the aqueous cleavage of the Hf-O bond of Hf(OH)3-OTi(OH)3 (a cluster model of doped or mixed HfO2) by HF2⁻, 3 further explicit waters, etchant at 1 mol/L, a path on which the metal first binds the new group / ωB97M-V/SMD//B3LYP-D4 (remark: this method missed its lab check; includes the metal's uptake of water; the metal may hold too few waters; forms with a further bridge, which can be much lower, were left out) / relative Gibbs energy of the pre-reactive complex (25 °C, separated reactants as zero): -20.2 kJ mol⁻¹ / G(first intermediate) − G(separated reactants) at 25 °C (intermediate with the bond intact and a new non-water group on the metal): -91.5 kJ mol⁻¹ / ΔG of TS2 vs. separated reactants (Hf–F formation, 25 °C): -51.7 kJ mol⁻¹ / ΔG(separated reactants → Int2) at 25 °C, with the bond still intact and a new ligand other than water on the metal: -124.0 kJ mol⁻¹ / Gibbs free energy of TS3 (3 H transfers) relative to the separated reactants at 25 °C: -60.3 kJ mol⁻¹ / free energy of intermediate 3 with respect to the isolated reactants at 25 °C (bond not yet cleaved, metal bearing a new group other than water): -104.7 kJ mol⁻¹
silicon nitride wet-etch step in which aqueous HF with HCl breaks the Si-N bond of the model cluster Si(OH)3-N(SiH3)2, 3 further explicit waters, etchant at 1 mol/L, its parts already together, associative path / r2SCAN-D4/SMD//B3LYP-D4 (remark: this method missed its lab check) / relative Gibbs energy of the pre-reactive complex (25 °C, separated reactants as zero): 12.8 kJ mol⁻¹ / free energy of TS1 (Si–F formation with H transfer) relative to the isolated reactants at 25 °C: 53.5 kJ mol⁻¹ / G_rel of the intermediate (adduct, 25 °C, separated reactants as reference): 2.0 kJ mol⁻¹ / Gibbs free energy of TS2 (Si–N bond cleavage) relative to the separated reactants at 25 °C: 3.5 kJ mol⁻¹ / G(product complex) − G(separated reactants) at 25 °C: -42.5 kJ mol⁻¹
aqueous-phase Si–Cl bond cleavage by H2O in a SiH2(SiH3)–Cl cluster representing silicon after halogen etching, 3 further explicit waters, in pure water, associative path / LC-ωPBE-D3(BJ)/SMD//B3LYP-D4 (remark: this method missed its lab check) / relative Gibbs energy of the pre-reactive complex (25 °C, separated reactants as zero): 20.5 kJ mol⁻¹ / G_rel of the intermediate (adduct, 25 °C, separated reactants as reference): 18.2 kJ mol⁻¹ / G(TS2) − ΣG(isolated reactants) for Si–Cl bond breaking with 2 H transfers at 25 °C: 21.3 kJ mol⁻¹ / G(product complex) − G(separated reactants) at 25 °C: 4.3 kJ mol⁻¹
the aqueous cleavage of the Si-N bond of SiF3-N(SiH3)2 (a cluster model of silicon nitride) by H3PO4, 3 further explicit waters, etchant at 1 mol/L, associative path / ωB97M-V/SMD//B3LYP-D4 (remark: this method missed its lab check) / relative Gibbs energy of the pre-reactive complex (25 °C, separated reactants as zero): 27.4 kJ mol⁻¹ / Gibbs free energy of the first transition state (Si-O bond formation) relative to the separated reactants at 25 °C: 28.3 kJ mol⁻¹ / Gibbs free energy of the first intermediate (adduct) relative to the separated reactants at 25 °C: 12.0 kJ mol⁻¹ / G_rel of the 2nd TS (H transfer, 25 °C, reference: reactants at infinite separation): 44.0 kJ mol⁻¹ / G(INT2, adduct) − G(separated reactants) at 25 °C: 14.5 kJ mol⁻¹ / ΔG‡ for Si-N bond cleavage via TS3 measured from the separated reactants at 25 °C: 28.6 kJ mol⁻¹
aqueous cleavage of the B-N bond of B(OH)2-NHBH2 (a cluster model of boron nitride) by HF, 3 further explicit waters, etchant at 1 mol/L, associative path / ωB97M-V/SMD//B3LYP-D4 (remark: this method missed its lab check) / relative Gibbs energy of the pre-reactive complex (25 °C, separated reactants as zero): 23.8 kJ mol⁻¹ / free energy of TS1 (B–F formation with H transfer) relative to the isolated reactants at 25 °C: 57.7 kJ mol⁻¹ / Gibbs free energy of the first intermediate (adduct) relative to the separated reactants at 25 °C: 39.6 kJ mol⁻¹ / G_rel of the 2nd TS (H transfer, 25 °C, reference: reactants at infinite separation): 68.9 kJ mol⁻¹ / G(INT2, adduct) − G(separated reactants) at 25 °C: 42.5 kJ mol⁻¹ / G(product complex) − G(separated reactants) at 25 °C: -17.0 kJ mol⁻¹
H3PO4-promoted Si–N hydrolysis of SiH3-NHSiH3 (H-rich nitride/polysilazane cluster model) in water, 3 further explicit waters, etchant at 1 mol/L, associative path / PBE0-D3(BJ)/SMD//B3LYP-D4 (remark: this method missed its lab check) / relative Gibbs energy of the pre-reactive complex (25 °C, separated reactants as zero): 28.2 kJ mol⁻¹ / Gibbs free energy of the first transition state (Si-O bond formation) relative to the separated reactants at 25 °C: 51.7 kJ mol⁻¹ / G_rel of the intermediate (adduct, 25 °C, separated reactants as reference): 26.3 kJ mol⁻¹ / G(product complex) − G(separated reactants) at 25 °C: -21.0 kJ mol⁻¹
the aqueous cleavage of the Ge-Si bond of GeH(GeH3)2-SiH3 (a cluster model of SiGe) by F⁻, 3 further explicit waters, etchant at 1 mol/L, direct path with no adduct / ωB97M-V/C-PCM//B3LYP-D4 (remark: this method missed its lab check) / relative Gibbs energy of the pre-reactive complex (25 °C, separated reactants as zero): 44.1 kJ mol⁻¹ / Gibbs energy of the first intermediate relative to the separated reactants (with the bond broken and a new group on the center, 25 °C): 164.0 kJ/mol / G_rel of intermediate 2 after bond scission and attachment of a new group to the center (25 °C, reference: separated reactants): 164.5 kJ mol⁻¹ / Gibbs free energy of TS3 (H transfer) relative to the separated reactants at 25 °C: 174.2 kJ mol⁻¹ / G(product complex) − G(separated reactants) at 25 °C: 62.8 kJ mol⁻¹
aqueous reaction of H2O2 with GeH2(OH)-GeH3 (a model cluster for germanium) that oxidizes the Ge–Ge bond, 3 further explicit waters, etchant at 1 mol/L, multistep oxidation / ωB97M-V/C-PCM//B3LYP-D4 (remark: this method missed its lab check) / relative Gibbs energy of the pre-reactive complex (25 °C, separated reactants as zero): 22.0 kJ mol⁻¹ / G_rel of the intermediate (adduct, 25 °C, separated reactants as reference): 102.8 kJ mol⁻¹ / Gibbs free energy of TS2 (Ge–O bond formation, Ge–Ge and O–O bond cleavage) relative to the separated reactants at 25 °C: 151.5 kJ mol⁻¹ / G(product complex) − G(separated reactants) at 25 °C: -353.6 kJ mol⁻¹
aqueous cleavage of the Si-O bond of Si(CH2SiH3)(OH)2-OSiH3 (a cluster model of a low-k film or a silane's monolayer) by OH⁻, 3 further explicit waters, etchant at 1 mol/L, associative path / ωB97M-V/SMD//B3LYP-D4 (remark: this method missed its lab check) / relative Gibbs energy of the pre-reactive complex (25 °C, separated reactants as zero): -17.7 kJ mol⁻¹ / Gibbs free energy of the first transition state (Si-O bond formation) relative to the separated reactants at 25 °C: 46.1 kJ mol⁻¹ / G_rel of the intermediate (adduct, 25 °C, separated reactants as reference): 22.1 kJ mol⁻¹ / Gibbs free energy of TS2 (Si–O bond cleavage) relative to the separated reactants at 25 °C: 34.8 kJ mol⁻¹ / G(product complex) − G(separated reactants) at 25 °C: -10.0 kJ mol⁻¹
breaking of the Si-O bond in a cluster model of SiO2, Si(OSiH3)2Cl-OSiH3, by HF with H3O⁺ participation in the aqueous phase, 3 further explicit waters, etchant at 1 mol/L, its parts already together, associative path / PBE0-D3(BJ)/SMD//B3LYP-D4 (remark: this method missed its lab check) / relative Gibbs energy of the pre-reactive complex (25 °C, separated reactants as zero): 40.1 kJ mol⁻¹ / free energy of TS1 (Si–F formation with H transfer) relative to the isolated reactants at 25 °C: 76.9 kJ mol⁻¹ / Gibbs free energy of the first intermediate (adduct) relative to the separated reactants at 25 °C: 63.5 kJ mol⁻¹ / G(INT2, adduct) − G(separated reactants) at 25 °C: 57.1 kJ mol⁻¹ / G(product complex) − G(separated reactants) at 25 °C: 35.0 kJ mol⁻¹
hydrolytic Si–F bond cleavage by aqueous acid (H3O⁺) in the SiH2(SiH3)–F cluster model of halogen-etched Si, 3 further explicit waters, etchant at 1 mol/L, associative path / LC-ωPBE-D3(BJ)/SMD//B3LYP-D4 (remark: this method missed its lab check; probably too high, as the hydronium must stay beside the bond) / relative Gibbs energy of the pre-reactive complex (25 °C, separated reactants as zero): 35.2 kJ mol⁻¹ / G_rel of the intermediate (adduct, 25 °C, separated reactants as reference): 49.1 kJ mol⁻¹ / Gibbs free energy of TS2 (Si–F bond cleavage with H transfer) relative to the separated reactants at 25 °C: 69.0 kJ mol⁻¹ / G(product complex) − G(separated reactants) at 25 °C: 62.8 kJ mol⁻¹
the aqueous cleavage of the Sn-O bond of Sn(OH)3-OSi(OH)3 (a cluster model of a silicate of Sn) by HF2⁻, 3 further explicit waters, etchant at 1 mol/L, a path on which the metal first binds the new group / PBE0-D3(BJ)/SMD//B3LYP-D4 (remark: this method missed its lab check; includes the metal's uptake of water; the metal may hold too few waters; forms with a further bridge, which can be much lower, were left out) / relative Gibbs energy of the pre-reactive complex (25 °C, separated reactants as zero): -44.7 kJ mol⁻¹ / Gibbs free energy of the first transition state (Sn-F bond formation) relative to the separated reactants at 25 °C: -11.1 kJ mol⁻¹ / G(first intermediate) − G(separated reactants) at 25 °C (intermediate with the bond intact and a new non-water group on the metal): -71.4 kJ mol⁻¹ / ΔG of TS2 vs. separated reactants (Sn–F formation, 25 °C): -26.9 kJ mol⁻¹ / ΔG(separated reactants → Int2) at 25 °C, with the bond still intact and a new ligand other than water on the metal: -86.3 kJ mol⁻¹ / Gibbs free energy of TS3 (2 H transfers) relative to the separated reactants at 25 °C: -62.8 kJ mol⁻¹
zirconium silicate model compound Si(OH)3-OZr(OH)3 undergoing neutral Si–O hydrolysis in aqueous medium, 3 further explicit waters, in pure water, associative path / ωB97M-V/SMD//B3LYP-D4 (remark: this method missed its lab check; includes the metal's uptake of water; the metal may hold too few waters; forms with a further bridge, which can be much lower, were left out) / relative Gibbs energy of the pre-reactive complex (25 °C, separated reactants as zero): -41.7 kJ mol⁻¹ / free energy of TS1 (Si–O formation with H transfer) relative to the isolated reactants at 25 °C: 36.0 kJ mol⁻¹ / G_rel of the intermediate (adduct, 25 °C, separated reactants as reference): 5.2 kJ mol⁻¹ / Gibbs free energy of TS2 (Si–O bond cleavage) relative to the separated reactants at 25 °C: 19.3 kJ mol⁻¹ / G(product complex) − G(separated reactants) at 25 °C: -15.3 kJ mol⁻¹
aqueous oxidation of the Si-H bond of Si(SiH3)(PH2)(OH)-H (a cluster model of silicon with phosphorus) by H2O2, 3 further explicit waters, etchant at 1 mol/L, multistep oxidation / DLPNO-CCSD(T)/CBS//B3LYP-D4 plus ωB97M-V/SMD solvation (remark: this method missed its lab check) / relative Gibbs energy of the pre-reactive complex (25 °C, separated reactants as zero): 27.9 kJ mol⁻¹ / G_rel of the intermediate (adduct, 25 °C, separated reactants as reference): 86.9 kJ mol⁻¹ / free energy of the second transition state (H–O bond forming, Si–H and O–O bonds breaking, hydrogen transfer) with respect to the isolated reactants at 25 °C: 119.3 kJ mol⁻¹ / G(product complex) − G(separated reactants) at 25 °C: -432.3 kJ mol⁻¹
the aqueous cleavage of the Si-N bond of Si(OH)2F-NHSiH3 (a cluster model of silicon nitride) by OH⁻, 3 further explicit waters, etchant at 1 mol/L, associative path / PBE0-D3(BJ)/SMD//B3LYP-D4 (remark: this method missed its lab check) / relative Gibbs energy of the pre-reactive complex (25 °C, separated reactants as zero): -22.2 kJ mol⁻¹ / Gibbs free energy of the first transition state (Si-O bond formation and 2 H transfers) relative to the separated reactants at 25 °C: 32.6 kJ mol⁻¹ / Gibbs free energy of the first intermediate (adduct) relative to the separated reactants at 25 °C: -14.9 kJ mol⁻¹ / G_rel of the 2nd TS (H transfer, 25 °C, reference: reactants at infinite separation): 14.8 kJ mol⁻¹ / G(INT2, adduct) − G(separated reactants) at 25 °C: 12.2 kJ mol⁻¹ / Gibbs free energy of the third intermediate (adduct) relative to the separated reactants at 25 °C: -4.6 kJ mol⁻¹
In–As bond oxidation in In(OH)2(H2O)-AsH2 (InAs cluster model) by aqueous Br2, 3 further explicit waters, etchant at 1 mol/L, multistep oxidation / ωB97M-V/SMD//B3LYP-D4 (remark: this method missed its lab check; includes the metal's uptake of water; the metal may hold too few waters) / relative Gibbs energy of the pre-reactive complex (25 °C, separated reactants as zero): 12.4 kJ mol⁻¹ / Gibbs energy of the intermediate relative to the separated reactants (with the bond whole and no new group other than water on the metal after the oxidant has split, 25 °C): -161.4 kJ/mol / G(product complex) − G(separated reactants) at 25 °C: -250.9 kJ mol⁻¹